{"compound": "hydroxylated anatase TiO2(001) at a terminal OH coverage of 4.7 nm⁻²", "system": "surface Ti atom (bonded to 5 O, and to N of the adsorbate; 1.5 Å below the adsorbate-free surface's top heavy atom; one of 2 alike) beside the adsorbed product of the step O-H* + Zr(NMe2)4 → O-Zr(NMe2)3* + HNMe2, coverage 0.78 per nm²", "method": "r²SCAN on r²SCAN+rVV10 geometries", "remark": "the real surface's full reconstruction is left out; the product may have lower forms", "Bader atomic charge q(Ti) in the electronic ground state [e]": 2.30, "CLS_max − CLS_min for Ti 2p3/2 over like atoms (initial state) [eV]": 0.24}